Simulation summary

Formula  Space group  Case  Functional  Ionization potential [eV]
monoclinic HfZrSSe3  Cm  two-dimensional structure, 1 ML  mBEEF  6.29